* Rh (Fm-3m, cubic), step along [1-10] on the (110) surface, vicinal model: unreconstructed (7 7 -1), single-height steps, terrace width = 13.2 Å: r2SCAN+rVV10 on rescaled PBEsol geometries (remark: this method missed its lab check; not converged with the slab's thickness or the k-mesh; run without spin, though a magnetic state lies lower) energy to form one repeat length of step edge 14 meV, ledge energy per unit length 5.2 meV/Å